Computed values

At the PBEsol level, B1 aluminum nitride shows a volumetric mass density of 4.084 g/cm^3, a mean nearest-neighbor separation of 2.027 Å, a lattice parameter along the a axis of 4.055 Å and a mean Al-site bond distance (CN = 6) of 2.027 Å. When AlN (Fm-3m) is measured, a = 4.045 Å (rock-salt (B1), X-ray powder diffraction). When AlN (phase not stated) is measured, the density is 3.26 g/cm³ (298 K, hexagonal).